With r2SCAN+rVV10 on r2SCAN geometries, we obtain for the recoil ejection of SiH from the surface of Si(100)-(2×1):H with one H per dimer Si atom (kick along the outward normal to the group SiH as a whole, which has 3 Si-Si bonds to the surface and whose Si lies 1.39 Å below the highest atom, 1.18 nm² cell at 0 K) (remark: the same calculation in r2SCAN missed its lab check on differences between elements' cohesive energies) an unrelaxed binding energy of SiH (cost of removal as a neutral unit, all atoms fixed) of 7.25 eV.